We ran GGA-PBEsol on SnSi3CGe3 in P3m1 and found that its E_form is 0.2 eV per atom. When Hf₃TaCN₃ in Immm is calculated with HSE06 (remark: doubtful: it includes the strain energy of another functional's geometry), the E_form is -1.5 eV per atom.